DFT results

Mn3P in I-4, (110) surface; r²SCAN; surface energy 1.12 J/m2
BiW2S4Cl2F in #1, (001) surface plane; r²SCAN; surface energy 0.02 J/m2
Ni3PtN in #221, (111) surface plane; r²SCAN; surface energy 1.88 J/m2
NiPd4 in #87, (100) surface plane; r²SCAN; surface energy 1.85 J/m2